| Compound | System | Theory | Remark | Shortest Ga-Se distance (Ga with 4 neighbors) [Å] | Longest Ga-Se distance (Ga with 4 neighbors) [Å] | Shortest Ga-Se distance (Ga with 6 neighbors) [Å] | Longest Ga-Se distance (Ga with 6 neighbors) [Å] |
|---|---|---|---|---|---|---|---|
| α-In2Se3-like monolayer Ga2Se3 | under +4% biaxial strain, relaxed from a polar initial structure, fourfold-coordinated metal at the bottom and sixfold-coordinated metal on top | r²SCAN+rVV10 | not checked against measurements; another form is lower than the polar one | 2.33 | 2.51 | 2.56 | 2.76 |